First-principles data

Formula & Symmetry & System & Theory & Result \\
\hline
Gd$_{2}$CuO$_{4}$ & #64 & (311) slab, top layer half a layer of O, then 2 O and Gd$_{2}$O, from the bulk band edges & HSE06 & electron affinity 3.72 eV \\
Ge(TeO$_{3}$)$_{2}$ & #14 & missing Te atom & r2SCAN with HSE06 band edges & transition level above valence band (+1/0) 2.09 eV; transition level below conduction band (+1/0) 3.29 eV; transition level above valence band (0/-1) 2.33 eV; transition level below conduction band (0/-1) 3.05 eV; transition level above valence band (-3/-4) 3.50 eV; transition level below conduction band (-3/-4) 1.88 eV \\
Ba$_{4}$Ti$_{3}$O$_{10}$ & #42 & (110) slab, top layer half a layer of O, then half a layer of O, BaO, Ti, half a layer of O and BaO & r²SCAN & computed gap at face 2.73 eV \\
α-Al2O3 & R-3c & C on Al's site next to Y on Al's site & HSE06 & binding energy (positive if they attract) (C_Al(+2) + Y_Al(0) → C_Al–Y_Al(+2)) 0.71 eV; binding energy (positive if they attract) (C_Al(+1) + Y_Al(0) → C_Al–Y_Al(+1)) 0.51 eV; binding energy (positive if they attract) (C_Al(0) + Y_Al(0) → C_Al–Y_Al(0)) 0.58 eV; binding energy (positive if they attract) (C_Al(-1) + Y_Al(0) → C_Al–Y_Al(-1)) 0.72 eV \\